Task: estimate the r2SCAN+rVV10 result for tetragonal RuAl2 [I4/mmm, #139].
Answer: net magnetization 0.00 μB/atom

Q: What does r2SCAN+rVV10 give for tetragonal RbInS2 [I4/mcm, #140]?
A: The theoretical density is 4.10 g/cm^3, the energy relative to competing phases is 24 meV/atom and the atomization energy per atom is 3.56 eV atom⁻¹.

Task: estimate the HSE06 result for trigonal HgGeTeO6 [P312, #149].
Answer: computed electronic band gap 2.35 eV

Task: estimate the r²SCAN result for tetragonal Rb2SrHfO4 [I-4, #82].
Answer: heat of formation -2.69 eV atom⁻¹

Q: What does scattering in proportion to the density of states in r2SCAN give for Hg5O2 [P-1] (temperature: 600)?
A: The thermopower of the undoped material at 600 K with DOS-proportional scattering is -111 μV/K.

Q: What does r2SCAN+rVV10 give for TlPb3S3F [P3m1]?
A: The average volume per atom is 25.0 Å^3/atom.

Q: What does r2SCAN+rVV10 give for tetragonal AcTe3S [P4/nmm, #129]?
A: The average volume per atom is 31.2 Å^3/atom.

Task: estimate the r2SCAN+rVV10 with independent particles and HSE06's gap, at long wavelengths result for triclinic Hg4SbCl5 [P1, #1].
Answer: IPA birefringence Δn(0) in the static limit 1.088 and long-wavelength refractive index (IPA) 2.65

Task: estimate the r²SCAN result for LiPdAgH3 [P3m1].
Answer: net magnetization 0.00 μB/atom

Task: estimate the r²SCAN result for orthorhombic Sr3UN4 [Fmm2, #42].
Answer: κL along the highest-κ direction at 300 K (r2SCAN, BTE) 6.02 W m⁻¹ K⁻¹, mean free path above which phonons carry half of the heat at 300 K (Boltzmann transport, r²SCAN) 36.2 nm, isotope-pure κph at T = 300 K, averaged over directions (BTE, r2SCAN) 4.85 W m⁻¹ K⁻¹ and r2SCAN BTE 4ph share of heat-carrying phonon scattering at T = 300 K 14 %

Task: estimate the r²SCAN result for hexagonal LaB3N4 [P-6m2, #187].
Answer: theoretical density 4.20 g/cm^3 and atomization energy per atom 6.53 eV atom⁻¹

Q: What does r²SCAN give for triclinic BaSiB2O6 [P1, #1]?
A: The theoretical density is 4.29 g/cm^3, the energy relative to competing phases is 60 meV/atom and the atomization energy per atom is 6.53 eV atom⁻¹.